A neutral N monovacancy (V_{N}) in monoclinic Sc4CN in No. 10 (24-atom cell) was studied in r2SCAN+D3(BJ), where its density of states within about 0.4 eV of the Fermi level equals 0.764 states/eV per atom.